DFT results

substitutional Al on an Zr site near the amorphous ZrO2/amorphous Al2O3 interface, a-ZrO2 side, 0.7 Å from interface 1, site with 7 O nearest neighbors by TASK (remark: one site in one model; includes a wider rearrangement of the stack; involves a charge at which the stack's own anions bond to each other; the same calculation in HSE06 missed its lab check) -> +1/-1 CTL referenced to the VBM of amorphous ZrO2 0.12 eV